crystal & symmetry & functional & Sn 5p orbital occupancy per atom & barycentre of the filled part of the Sn 5p band referenced to the Fermi energy [eV] & Ge 4s orbital occupancy per atom & barycentre of the filled part of the Ge 4s band referenced to the Fermi energy [eV] & Ge 4p orbital occupancy per atom & barycentre of the filled part of the Ge 4p band referenced to the Fermi energy [eV] \\
\hline
BaIrSn$_{2}$Ge & I4mm & DFT (r2SCAN) & 2.7 & -2.98 & 1.6 & -8.23 & 2.9 & -2.69 \\